Calculations on Mg₃ZnAl₃ [P6₃/m] with vdW-DF2 (remark: doubtful) yield a density of states within about 0.4 eV of the Fermi level of 0.370 states/eV per atom.